At the DFT-PBEsol level, the (110) surface of Cs4CrTe4 (I-42m) (15.9 Å film) shows a surface energy of 0.2 J/m2. According to rMS-RPBEl, orthorhombic Pd2W(100) surface (Immm) (slab thickness = 6.9 Å) (remark: doubtful: it includes the strain energy of another functional's geometry) has a surface energy of 2.6 J/m2. At the DFT-r2SCAN level, tetragonal Zn2Ni4La(100) surface (I4/mmm) (slab thickness = 9.3 Å) shows a surface energy of 1.6 J/m2. According to vdW-DF2, tetragonal Pb4GeTe5(110) surface (I4) (slab thickness = 14.2 Å) (remark: doubtful: it includes the strain energy of another functional's geometry) has a surface energy of 0.3 J/m2. At the r2SCAN+D3(BJ)-ATM level, the (001) surface of CuTa2O6 (P-1) (11.9 Å film) (remark: not the ground state) shows a surface energy of 1.5 J/m2. At the HISS level, trigonal NiPtCo2Fe2(11-20) surface (P-3m1) (slab thickness = 8.1 Å) (remark: doubtful: it includes the strain energy of another functional's geometry) shows a surface energy of 1.9 J/m2. At the PET-OMat-S (machine-learned potential) level, rhombohedral Fe6ScGe4(0001) surface (R-3m) (slab thickness = 19.6 Å) (remark: not the ground state) shows a surface energy of 1.3 J/m2. According to DFT (LDA), monoclinic MnV10(100) surface (C2/m) (slab thickness = 6.9 Å) (remark: doubtful: it includes the strain energy of another functional's geometry) has a surface energy of 3.2 J/m2. According to r2SCAN+D3(BJ), rhombohedral ZnCd4Se5(11-20) surface (R3m) (slab thickness = 8.5 Å) (remark: doubtful: it includes the strain energy of another functional's geometry) has a surface energy of 0.5 J/m2. According to WC, the (11-20) surface of TiPdGe (P63mc) (8.4 Å film) (remark: doubtful: it includes the strain energy of another functional's geometry) has a surface energy of 2.0 J/m2. At the DFT-r2SCAN level, orthorhombic AlPt4Sc2Ge(010) surface (Amm2) (slab thickness = 5.3 Å) shows a surface energy of 1.8 J/m2. According to DFT-r2SCAN, hexagonal InAuY(10-10) surface (P-62m) (slab thickness = 19.8 Å) has a surface energy of 1.4 J/m2. According to r2SCAN+SOC, orthorhombic Zn5Pd6Hf(010) surface (Cmmm) (slab thickness = 18.1 Å) (remark: doubtful: it includes the strain energy of another functional's geometry) has a surface energy of 1.5 J/m2. At the MACE-MPA-0 (machine-learned potential) level, the (100) surface of CoNi2Al4 (C2/m) (8.7 Å film) shows a surface energy of 1.4 J/m2. At the DFT-r2SCAN level, tetragonal Ag5Pt(110) surface (P4/mmm) (slab thickness = 8.0 Å) shows a surface energy of 1.1 J/m2. At the SevenNet-0 (machine-learned potential) level, monoclinic Y2MgF8(001) surface (C2/m) (slab thickness = 4.3 Å) shows a surface energy of 0.4 J/m2. According to DFT-PBEsol, tetragonal CoRhNb2(110) surface (P4/mmm) (slab thickness = 5.9 Å) has a surface energy of 2.6 J/m2. At the MS0 level, tetragonal Tl2BeSiTe4(100) surface (I-42m) (slab thickness = 8.3 Å) (remark: doubtful: it includes the strain energy of another functional's geometry) shows a surface energy of 0.2 J/m2. At the DFT-HSE06 level, monoclinic Sn2Ge3Te5(010) surface (Cm) (slab thickness = 4.3 Å) (remark: doubtful: it includes the strain energy of another functional's geometry) shows a surface energy of 0.1 J/m2. At the DFT-PBEsol level, monoclinic Ir2Y5(001) surface (C2/c) (slab thickness = 7.1 Å) shows a surface energy of 1.3 J/m2. At the DFT-PBEsol level, tetragonal Fe4YAs2(100) surface (P42/mnm) (slab thickness = 3.6 Å) shows a surface energy of 1.9 J/m2. According to r2SCAN+rVV10, the (001) surface of Nb4Au (C2/m) (21.7 Å film) has a surface energy of 2.5 J/m2. According to DFT-PBEsol, cubic Ru3V(111) surface (Pm-3m) (slab thickness = 8.7 Å) has a surface energy of 2.5 J/m2. At the MACE-MPA-0 (machine-learned potential) level, tetragonal CoVSrP2(100) surface (I-4m2) (slab thickness = 7.6 Å) shows a surface energy of 1.3 J/m2. According to DFT-HSE06, tetragonal IrTiO4(110) surface (I41md) (slab thickness = 6.9 Å) (remark: doubtful: it includes the strain energy of another functional's geometry) has a surface energy of 1.5 J/m2. At the SevenNet-l3i5 (machine-learned potential) level, rhombohedral PdCo4(10-11) surface (R-3m) (slab thickness = 4.4 Å) shows a surface energy of 2.1 J/m2. According to DFT-PBEsol, orthorhombic W3VN4(100) surface (Imm2) (slab thickness = 7.1 Å) has a surface energy of 2.5 J/m2. At the DFT (LDA) level, tetragonal NiTiSi2(101) surface (P4/nmm) (slab thickness = 9.8 Å) (remark: doubtful: it includes the strain energy of another functional's geometry) shows a surface energy of 2.3 J/m2. At the DFT-PBEsol level, orthorhombic Ca2RbCl5(100) surface (Immm) (slab thickness = 4.2 Å) shows a surface energy of 0.2 J/m2. At the r2SCAN+D3(BJ)+SOC level, the (010) surface of HfNb2Sn (P21/m) (5.4 Å film) (remark: doubtful: it includes the strain energy of another functional's geometry) shows a surface energy of 2.4 J/m2. According to r2SCAN+SOC, hexagonal BiCa(10-10) surface (P63/mmc) (slab thickness = 8.4 Å) (remark: doubtful: it includes the strain energy of another functional's geometry) has a surface energy of 0.5 J/m2. At the mBEEF level, tetragonal Co2NbMg(110) surface (P4/mmm) (slab thickness = 8.6 Å) (remark: doubtful: it includes the strain energy of another functional's geometry) shows a surface energy of 2.0 J/m2.